We ran LDA on WMoC2 (tungsten molybdenum carbide) in Pmm2, #25 and found that its near-Fermi-level density of states (DOS, window half-width ≈ 0.2 eV) is 0.189 states/eV per atom and its mean carrier speed at the Fermi energy is 5.133 10⁵ m/s. We ran LAK on SnGe in F-43m and found that its near-Fermi-level density of states (DOS, window half-width ≈ 0.2 eV) is 0.008 states/eV per atom. We ran PBE+rVV10L on Ni3Al4 intermetallic in C2/m, #12 and found that its near-Fermi-level density of states (DOS, window half-width ≈ 0.2 eV) is 0.497 states/eV per atom. When Bi4P (bismuth phosphide) in I4/mmm, #139 is calculated with r2SCAN (remark: doubtful: the k-mesh, or the interpolation on it, may be too coarse), the near-Fermi-level density of states (DOS, window half-width ≈ 0.2 eV) is 0.560 states/eV per atom. When Al4 Cu1 Ni1 Rh1 Ru1 in Pmm2, #25 (+1.5% shear deformation between [100] and [010]) is calculated with r2SCAN, the near-Fermi-level density of states (DOS, window half-width ≈ 0.2 eV) is 0.430 states/eV per atom, the strain energy is 1.185 meV per atom and the shear stress is 1.962 GPa. When MoMn5Ir2 intermetallic in Amm2, #38 is calculated with PBEsol, the near-Fermi-level density of states (DOS, window half-width ≈ 0.2 eV) is 1.119 states/eV per atom. When CuGaO2 (copper gallium oxide) in Cmc21, #36 (uniaxial [001] strain of +0.8%) is calculated with rev-vdW-DF2 (remark: doubtful), the near-Fermi-level density of states (DOS, window half-width ≈ 0.2 eV) is 0.152 states/eV per atom. We ran r2SCAN+rVV10 on FeSe (iron selenide) in P4/nmm, #129 (remark: doubtful) and found that its near-Fermi-level density of states (DOS, window half-width ≈ 0.2 eV) is 0.665 states/eV per atom and its mean carrier speed at the Fermi energy is 2.707 10⁵ m/s. We ran LDA on PdPtSi2 in P21/m (on the lattice of PdNiSi2) and found that its near-Fermi-level density of states (DOS, window half-width ≈ 0.2 eV) is 0.239 states/eV per atom. When Cd3Y2Al3 intermetallic in P-6m2, #187 (in the Cd3Y2In3 lattice) is calculated with LDA, the near-Fermi-level density of states (DOS, window half-width ≈ 0.2 eV) is 0.597 states/eV per atom. When BaCaCd4Sb4 (barium calcium cadmium antimonide) in P2/m, #10 is calculated with PBE (remark: doubtful), the near-Fermi-level density of states (DOS, window half-width ≈ 0.2 eV) is 0.029 states/eV per atom. We ran PBEsol on MnFe2Pt3 intermetallic in P4/mmm, #123 and found that its near-Fermi-level density of states (DOS, window half-width ≈ 0.2 eV) is 0.660 states/eV per atom, its spin polarization around the Fermi energy is -38.21 % and its maximum site-projected spin moment is 4.010 μ_B. We ran PBEsol on Y2FeCo3B4 (yttrium iron cobalt boride) in C222, #21 (uniaxial [001] strain of +3.6%) and found that its near-Fermi-level density of states (DOS, window half-width ≈ 0.2 eV) is 0.396 states/eV per atom, its strain energy is 15.05 meV per atom and its axial stress under uniaxial loading (tensile positive) is 11.62 GPa. We ran LDA on TaWMo intermetallic in Fmm2, #42 ((001) plane strained biaxially by -0.8%) and found that its near-Fermi-level density of states (DOS, window half-width ≈ 0.2 eV) is 0.456 states/eV per atom, its mean carrier speed at the Fermi energy is 8.326 10⁵ m/s, its strain energy is 2.883 meV per atom and its direction-averaged in-plane stress σip (positive for tension) is -3.587 GPa. We ran LDA on bcc Fe in Im-3m and found that its near-Fermi-level density of states (DOS, window half-width ≈ 0.2 eV) is 0.950 states/eV per atom, its mean carrier speed at the Fermi energy is 4.266 10⁵ m/s, its spin polarization around the Fermi energy is 40.45 %, its Hill-averaged shear modulus GH is 115.5 GPa, its E_VRH is 298.7 GPa and its elastic stiffness coefficient c11 is 348.4 GPa. Experimentally, it has a shear modulus of 84 GPa (α, bcc), a Young's modulus of 207 GPa (ingot iron) and a C11 of 237 GPa (α, bcc, single crystal, 298 K). We ran PBE on face-centered cubic Ru and found that its near-Fermi-level density of states (DOS, window half-width ≈ 0.2 eV) is 1.107 states/eV per atom, its mean carrier speed at the Fermi energy is 6.668 10⁵ m/s, its Hill-averaged shear modulus GH is 190.3 GPa, its E_VRH is 473.6 GPa, its elastic stiffness coefficient c11 is 477.6 GPa and its elastic stiffness coefficient c12 is 224.8 GPa. When Ru (P63/mmc) is measured, the Young's modulus is 413.7 GPa (annealed). When Ru (hexagonal, P63/mmc) is measured, the shear modulus is 170 GPa (293 K). When Pt2Mo-type MoNi2 is calculated with LDA, the near-Fermi-level density of states (DOS, window half-width ≈ 0.2 eV) is 0.702 states/eV per atom and the mean carrier speed at the Fermi energy is 3.890 10⁵ m/s. We ran LDA on LaFeS3 (lanthanum iron sulfide) in Pm-3m, #221 and found that its near-Fermi-level density of states (DOS, window half-width ≈ 0.2 eV) is 0.831 states/eV per atom, its spin polarization around the Fermi energy is -71.79 % and its maximum site-projected spin moment is 2.097 μ_B. We ran AM05 on Nb2CN in P4/nmm (+1.5% uniaxial strain along [001]) and found that its near-Fermi-level density of states (DOS, window half-width ≈ 0.2 eV) is 0.431 states/eV per atom. When ZnAl2 intermetallic in I4/mmm, #139 (pressurized to 4 GPa) is calculated with r2SCAN, the near-Fermi-level density of states (DOS, window half-width ≈ 0.2 eV) is 0.342 states/eV per atom and the mean carrier speed at the Fermi energy is 13.23 10⁵ m/s. We ran PBEsol on ZrMoC2 (zirconium molybdenum carbide) in P4/mmm, #123 (uniaxial [001] strain of +1.5%) and found that its near-Fermi-level density of states (DOS, window half-width ≈ 0.2 eV) is 0.425 states/eV per atom, its mean carrier speed at the Fermi energy is 6.250 10⁵ m/s, its strain energy is 4.511 meV per atom and its axial stress under uniaxial loading (tensile positive) is 8.242 GPa. We ran PBE on RhCo intermetallic in R-3m, #166 (pressurized to 4.5 GPa) and found that its near-Fermi-level density of states (DOS, window half-width ≈ 0.2 eV) is 1.495 states/eV per atom, its mean carrier speed at the Fermi energy is 3.652 10⁵ m/s, its spin polarization around the Fermi energy is -16.03 % and its maximum site-projected spin moment is 1.754 μ_B. We ran RPBE on Ni2GaAl intermetallic in P4/mmm, #123 ((110) plane strained biaxially by +2%) and found that its near-Fermi-level density of states (DOS, window half-width ≈ 0.2 eV) is 0.460 states/eV per atom, its mean carrier speed at the Fermi energy is 6.443 10⁵ m/s, its strain energy is 3.933 meV per atom and its direction-averaged in-plane stress σip (positive for tension) is 2.466 GPa. We ran PBEsol on NbVGa6 in C2/m and found that its near-Fermi-level density of states (DOS, window half-width ≈ 0.2 eV) is 0.226 states/eV per atom.